{"compound": "a Si vacancy with added 4 H near the interface of SiO2 on Si(001) (model 3)", "system": "3.4 Å into the Si from interface 1", "method": "r2SCAN", "remark": "one site in one model; a nearby site is lower; a lower state of another sort isn't counted; includes a wider rearrangement of the stack; not checked against measurements", "binding energy (positive if bound) relative to 4 separate atoms of interstitial H 8.3 Å into the Si (Fermi level at the VBM of Si) [eV]": 7.03, "binding energy (positive if bound) relative to 4 separate atoms of interstitial H 8.3 Å into the Si (Fermi level at mid-gap of Si) [eV]": 8.54}